Calculated properties

Compound & Symmetry & Case & Method & Remark & Magnetic moment [μB per atom] \\
\hline
CuMn4AlSe8 & F-43m & - & HSE06 & - & 1.14 \\
CrBr2 & No. 12 & - & PBE+D3(BJ) & not the ground state & 1.33 \\
Ru4N3 & No. 139 & in the Nb4N3 lattice & PBEsol & - & 0.10 \\
Cu2SiO4 & No. 141 & - & PBE & - & 0.28 \\